Simulation summary

Q: What does r2SCAN-D4/SMD//B3LYP-D4 give for neutral Ga–P bond hydrolysis in Ga(OH)2(H2O)–PH2 (GaP cluster model) in water (hydrolysis, 1 extra explicit water, pure water) (remark: this method missed its lab check; in ωB97M-V/SMD it lies below a neighboring minimum, so is no barrier from that side; includes the metal's uptake of water; the metal may hold too few waters)?
A: The Gibbs energy of the Ga–P cleavage transition state (TS2) at 25 °C measured from the reactants at infinite separation is 7.7 kJ mol⁻¹.

Task: estimate the LC-ωPBE-D3(BJ)/SMD//B3LYP-D4 result for the B-O bond-breaking reaction in wet etching of borosilicate glass (modeled as a B(OH)2-OSi(OH)3 cluster) by aqueous HF2⁻ (microsolvated by 6 extra waters, 1 mol/L etchant, associative route) (remark: this method missed its lab check; in ωB97M-V/SMD it lies below a neighboring minimum, so is no barrier from that side).
Answer: free energy of the hydrogen-transfer transition state TS2 with respect to the isolated reactants at 25 °C 14.2 kJ mol⁻¹

Q: What does r2SCAN-D4/SMD//B3LYP-D4 give for the aqueous cleavage of the Si-O bond of Si(OSiH3)2(O⁻)-OSiH3 (a cluster model of SiO2 in an alkali) by HF with H3O⁺ (1 M pre-complexed etchant, +3 explicit H2O, associative route) (remark: this method missed its lab check; in ωB97M-V/SMD it lies below a neighboring minimum, so is no barrier from that side)?
A: The free energy of the hydrogen-transfer transition state TS2 with respect to the isolated reactants at 25 °C is -49.1 kJ mol⁻¹ and the ΔG(separated reactants → Si-O cleavage TS3) at 25 °C is -39.8 kJ mol⁻¹.

Q: What does PBE0-D3(BJ)/SMD//B3LYP-D4 give for water attack on the SiN_x model cluster SiF3-NHSi(OH)3 in the aqueous phase with rupture of the Si–N bond (microsolvated by 3 additional waters, in pure water, associative channel) (remark: this method missed its lab check; in ωB97M-V/SMD it lies below a neighboring minimum, so is no barrier from that side)?
A: The free energy of the hydrogen-transfer transition state TS2 with respect to the isolated reactants at 25 °C is 0.9 kJ mol⁻¹.

Q: What does LC-ωPBE-D3(BJ)/SMD//B3LYP-D4 give for neutral Si–Ge bond hydrolysis in SiH2(GeH3)–GeH3 (SiGe cluster model) in water (extra explicit H2O: 2, medium: pure water, mechanism: direct with no adduct) (remark: this method missed its lab check; in ωB97M-V/SMD it lies below a neighboring minimum, so is no barrier from that side)?
A: The free energy of the second transition state (2 hydrogen transfers) with respect to the isolated reactants at 25 °C is 115.9 kJ mol⁻¹.

Q: What does PBE0-D3(BJ)/SMD//B3LYP-D4 give for Si–Si scission by NH2O⁻(aq) at Si(OH)-Si in a Si(111) cluster model (corner site, H-terminated Si10 cage) (microsolvated by 3 extra waters, 1 mol/L etchant, associative route) (remark: this method missed its lab check; no saddle was found, so a constrained structure stands in for it)?
A: The free energy of the Si–Si cleavage transition state TS2 at 25 °C relative to the reactants at infinite separation is 24.3 kJ mol⁻¹.

Q: What does ωB97M-V/SMD//B3LYP-D4 give for the aqueous cleavage of the Ge-Si bond of GeH2(SiH3)-SiH3 (a cluster model of SiGe) by water (6 further explicit waters, in pure water, direct path with no adduct) (remark: this method missed its lab check; in ωB97M-V/SMD it lies below a neighboring minimum, so is no barrier from that side)?
A: The free energy of the second transition state (2 hydrogen transfers) with respect to the isolated reactants at 25 °C is 178.4 kJ mol⁻¹.

Q: What does r2SCAN-D4/SMD//B3LYP-D4 give for the aqueous oxidation of the Ge-Si bond of Ge(OH)F2-SiH3 (a cluster model of SiGe) by HO2⁻ (3 further explicit waters, etchant at 1 mol/L, multistep oxidation) (remark: this method missed its lab check; no saddle was found, so a constrained structure stands in for it)?
A: The Gibbs energy of the second transition state relative to the separated reactants (Si-O forms, Ge-Si breaks and Ge-O breaks, 25 °C) is 3.8 kJ/mol.